DFT results

compound  symmetry  method  result  measured
half-Heusler MgPtSb  F4̄3m  GGA-PBEsol  ρ 9.16 g/cm³; total DOS at the Fermi energy 0.42 per eV per atom  -
CaIn₆Sn  Fm3̄m  r2SCAN meta-GGA  width of the photon-energy interval showing hyperbolic behaviour 0.00 eV; chroma C* 1; CIELAB lightness 95; CIE a* -1; CIE b* 1; lowest principal plasma energy 6.68 eV  -
γ-CuI  F-43m  r2SCAN meta-GGA  ε_inf 5.76  electronic permittivity = 5.5 (optical dielectric constant)
Sc2SCl2  P-3m1  r2SCAN+rVV10, for the best-conducting or the mean polarisation  lowest plasmon energy (best-conducting or mean polarization) 2.88 eV  -
CsTiOF3  Pmmm  r2SCAN+rVV10  ρ 4.38 g/cm³; cohesive energy per atom 5.33 eV/atom  -
Fe3Sn  Pm-3m  GGA-PBEsol  ρph(300 K) along the most conductive axis 33.07 μΩ·cm; average phonon-limited current spin polarization 50 %; magnitude of the mean phonon-limited current spin polarization 50 %; max. current spin polarization P_max over all directions (e–ph scattering only) 50 %  -
PbSb2O6-type CaSb₂O₆  -  DD-RSH-CAM with spin-orbit coupling  computed energy by which the lowest direct gap exceeds the band gap with the DD-RSH-CAM functional 0.26 eV  -
CeZr2N4  R-3m  r2SCAN meta-GGA  formation enthalpy -1.72 eV/atom  -
LiPdH  P4/mmm  r2SCAN meta-GGA  average volume per atom 10.1 A^3/atom  -
PSeBr  P2₁/c  HSE06 hybrid DFT  computed minimum direct band gap 2.80 eV  -
Nd₂SbTe₃  P4̄m2  r2SCAN+rVV10  ρ 7.29 g/cm³; energy relative to the most stable decomposition products 7 meV atom⁻¹; total DOS at the Fermi energy 0.13 per eV per atom  -
RbTlO₂  R3̄m  HSE06 hybrid DFT  computed electronic band gap 2.09 eV  -
LiAlC  P6₃mc  r2SCAN meta-GGA  computed electronic band gap 2.09 eV  -
NiZn  I4₁/amd  r2SCAN meta-GGA  r2SCAN square-wire resistivity ρ (w = 8 nm, T = 300 K) 13.6 μΩ·cm  -
spinel-type K₂Zn(CN)₄  -  r2SCAN meta-GGA  ρ 1.68 g/cm³; energy relative to the most stable decomposition products 121 meV atom⁻¹; cohesive energy per atom 5.00 eV/atom  density = 1.673 g/cm³ (pycnometry)
CaLa2Te4  I-42d  r2SCAN+rVV10  formation enthalpy -1.88 eV/atom  -
NbSe₂Br₂  C2/m  a calculation of effective masses (r2SCAN on HSE06+D3's structure, without spin-orbit coupling)  ⟨mh*⟩ 1.75 m_0; electron DOS mass 4.37 m_0; minimum directional electron effective mass 0.25 m_0; m*e along the heaviest axis 7.53 m_0; interband spacing to the next-higher band at the electron band edge 1.06 eV; hole density-of-states effective mass 3.16 m_0  -
Mn₂FeNi  P4/mmm  r2SCAN meta-GGA  formation enthalpy -0.06 eV/atom  -
Rb₂BrF₃  C2/m  r2SCAN+rVV10  ρ 3.75 g/cm³; energy relative to the most stable decomposition products 20 meV atom⁻¹; cohesive energy per atom 3.19 eV/atom  -
Pr₂Sn₂O₇ pyrochlore  -  r2SCAN meta-GGA  average volume per atom 13.8 A^3/atom  -
KAsH₂  P2₁/m  DD-r2SCANH with spin-orbit coupling  Eg^dir − Eg (DD-r2SCANH) 0.00 eV  -
LiCo₂CrO₄  Cmmm  r2SCAN+U  average volume per atom 9.3 A^3/atom  -
Y2CI  P63/mmc  GGA-PBE  formation enthalpy -0.79 eV/atom  -
cubic TbH₃  -  r2SCAN meta-GGA  formation enthalpy -0.65 eV/atom  -
Ge₄Te₃I₂  P3̄m1  r2SCAN+D4 with independent particles and r2SCAN+D4's gap, where absorption reaches 1 per μm  photon energy at α = 1 × 10⁴ cm⁻¹ 0.60 eV  -
LuRhC₂  Amm2  r2SCAN meta-GGA  computed electronic band gap 0.00 eV  -
YSi3  I4/mmm  r2SCAN meta-GGA  spin polarization P of the electric current (P < 0 for minority spin) 0.0 %; smallest principal plasma frequency 3.63 eV; largest principal plasma frequency 4.37 eV; ρλ product 18.0 10⁻¹⁶ Ω m²; ρ0λ along the optimal transport axis 16.4 10⁻¹⁶ Ω m²; worst-axis ρλ product 22.5 10⁻¹⁶ Ω m²  -
CsZnSb₂  P2₁/c  r2SCAN meta-GGA  average volume per atom 38.4 A^3/atom  -
K₄CaBi₂  R3̄m  r2SCAN+rVV10  computed electronic band gap 0.44 eV  -
Zn4P2Se  P42/nmc  r2SCAN meta-GGA  highest hole effective mass in any crystal direction 0.88 m_0; energy separation between the highest and second-highest valence bands at the VBM k-point 0.00 eV; smallest vertical gap to the next band up among states near the conduction band edge 0.00 eV; smallest separation ΔE_min to the next band for near-edge hole states 0.00 eV; heavier-carrier mean m* 0.61 m_0  -
CaIn₂Pb  P4/mmm  r2SCAN meta-GGA  average volume per atom 27.1 A^3/atom  -
VRhSi  Pnma  r2SCAN meta-GGA  formation enthalpy -0.76 eV/atom  -